reaction SiHOCH(CH3)2* → CH3CH(CH3)O* + SiH* on Si/Ti-terminated C54-TiSi2(131) (axes a < b < c)
functional: rev-vdW-DF2
length of the breaking O-Si bond in the transition state: 2.17 angstrom
magnitude of the TS imaginary frequency with the slab atoms held fixed: 186 cm⁻¹
net adsorbate charge at the transition state from Bader analysis: -0.52 e
ZPE correction to the forward barrier: -0.02 eV